Computed values

Formula & Space group & Case & Functional & Remark & Result \\
\hline
rutile TiO2 & P42/mnm & Al on Ti's site next to Ga on Ti's site, charge -1, spin 1/2, about C1 symmetry, nucleus: Ti with 6 O at 1.89 to 2.00 Å, 4.45 Å from the atom with the most spin & r²SCAN on HSE06 geometries & this charge is never the stable one & quadrupole coupling eQVzz/h of ⁴⁷Ti -19.5 MHz; net spin on the atom (in its Voronoi cell) 0.000 electrons \\
tetragonal TiSrO$_3$ & - & rhenium-for-titanium substitution (Re$_{\mathrm{Ti}}$), charge 0, spin 3/2, about C4h symmetry, nucleus: Ti with 6 O at 1.93 to 1.96 Å, 3.92 Å from the atom with the most spin, mean of 6 alike & DD-PBE0 on HSE06 geometries & not checked against measurements; some of the distortion may be the host's own & quadrupole coupling eQVzz/h of ⁴⁷Ti -4.34 MHz \\
beta-Ga2O3 & C2/m & Ti on Ga's site next to a vacancy of Ga, charge +1, spin 1/2, on the Ga site with 4 O at a mean 1.84 Å and the Ga site with 4 O at a mean 1.84 Å, about C2 symmetry, nucleus: Ti with 6 O at 1.86 to 2.05 Å, part of the defect, 3.67 Å from the atom with the most spin & DFT-HSE06 & not checked against measurements; the ground state is unsure; may be spin-contaminated & quadrupole coupling eQVzz/h of ⁴⁷Ti 18.5 MHz; field-gradient asymmetry η 0.86 \\
HfSiO$_4$ & I4$_1$/amd & defect pair of a fluorine-for-oxygen substitution and a titanium-for-hafnium substitution (F$_{\mathrm{O}}$–Ti$_{\mathrm{Hf}}$), charge -1, spin 1, about Cs symmetry, nucleus: Ti with 7 O at 2.11 to 2.36 Å, part of the defect and with the most spin & DFT-HSE06 & not checked against measurements; the sign means little, as η is near 1 & quadrupole coupling eQVzz/h of ⁴⁷Ti 40.6 MHz; field-gradient asymmetry η 0.98 \\
MgO & Fm-3m & Sc on Mg's site next to Ti on Mg's site, charge +1, spin 1, about C2v symmetry, nucleus: Ti with 6 O at 2.13 to 2.16 Å, part of the defect and with the most spin & DD-PBE0 on HSE06 geometries & not checked against measurements & quadrupole coupling eQVzz/h of ⁴⁷Ti -34.4 MHz \\
c-In$_2$O$_3$ & - & defect pair of a magnesium-for-indium substitution and a titanium-for-indium substitution (Mg$_{\mathrm{In}}$–Ti$_{\mathrm{In}}$), charge +1, spin 1/2, on the In site with 6 O at a mean 2.18 Å and the In site with 6 O at a mean 2.19 Å, about C1 symmetry, nucleus: Ti with 6 O at 1.93 to 2.06 Å, part of the defect, 1.93 Å from the atom with the most spin & r²SCAN on HSE06 geometries & not checked against measurements; a lower, rearranged state exists & quadrupole coupling eQVzz/h of ⁴⁷Ti -16.0 MHz \\
monoclinic HfO$_2$ & - & defect pair of a sulfur-for-oxygen substitution and a titanium-for-hafnium substitution (S$_{\mathrm{O}}$–Ti$_{\mathrm{Hf}}$), charge -2, spin 1, on the O site with 3 Hf at a mean 2.08 Å, about C1 symmetry, nucleus: Ti with 6 O at 2.16 to 2.31 Å and 1 S at 2.33 Å, part of the defect and with the most spin & r²SCAN on HSE06 geometries & not checked against measurements & quadrupole coupling eQVzz/h of ⁴⁷Ti -34.2 MHz \\